First-principles data

At the HSE06 level, the (100) surface of LaPdSb2 (P4/nmm) (4.5 Å film) shows a density of states within about 0.2 eV of the Fermi level of 0.386 states/eV per atom.

According to HSE06, the (11-20) surface of HfSi2 (P6222) (10.6 Å film) has a density of states within about 0.2 eV of the Fermi level of 0.389 states/eV per atom.

According to BEEF-vdW, a (0 0 1)-oriented intermetallic Y3Co surface (Pnma) (t_film = 15.4 Å) has a density of states within about 0.2 eV of the Fermi level of 1.350 states/eV per atom.

At the HSE06 level, a (10-10) film of YRhZn (about 12 Å thick (on the ordered crystal's own axes), with Pd for the outermost Rh) (remark: doubtful) shows a density of states within about 0.2 eV of the Fermi level of 0.398 states/eV per atom.

At the GAM level, Cr1 N1 Si1 Ti1 (R3m) shows a density of states within about 0.2 eV of the Fermi level of 0.606 states/eV per atom, a mean Fermi velocity of 3.118 10⁵ m/s, a spin polarisation near the Fermi level of -10.42 % and a largest spin moment on one atom of 2.234 μB.

At the r2SCAN+SOC level, a (1 1 0)-oriented intermetallic Sc3Zn2Ga surface (P4/mmm) (t_film = 7.0 Å) shows a density of states within about 0.2 eV of the Fermi level of 0.879 states/eV per atom.

According to LDA, the (100) surface of PtAu3 (I4/mmm) (10.3 Å film) (remark: doubtful) has a density of states within about 0.2 eV of the Fermi level of 0.334 states/eV per atom.

At the r2SCAN+D3(BJ)-ATM level, a (1 0 0)-oriented S1 Sc1 Se1 surface (P2_1) (t_film = 11.0 Å) (remark: doubtful: the cell's symmetry or starting geometry may have kept it from a lower structure) shows a density of states within about 0.2 eV of the Fermi level of 0.067 states/eV per atom.

According to r2SCAN, the barium yttrium zinc germanide BaYZn2Ge2 (P-3m1) has a density of states within about 0.2 eV of the Fermi level of 0.554 states/eV per atom.

At the PBEsol level, a (0 1 0)-oriented Al3 Hf1 Ni1 Rh2 Zr2 surface (Amm2) (t_film = 6.1 Å) (remark: doubtful) shows a density of states within about 0.2 eV of the Fermi level of 1.003 states/eV per atom.

At the r2SCAN+rVV10 level, the (0 1 0) face of magnesium copper nickel germanide Mg2CuNiGe2 (Ibam) (t_film = 12.3 Å) shows a density of states within about 0.2 eV of the Fermi level of 0.540 states/eV per atom.

At the PBEsol level, intermetallic Sc3MnNi2 (P4/mmm) shows a density of states within about 0.2 eV of the Fermi level of 0.898 states/eV per atom, a spin polarisation near the Fermi level of -40.53 %, a shear modulus (Hill average) of 49.29 GPa, a Young's modulus (Hill average) of 127.7 GPa, an elastic constant C11 of 171.0 GPa and an elastic constant C12 of 75.11 GPa.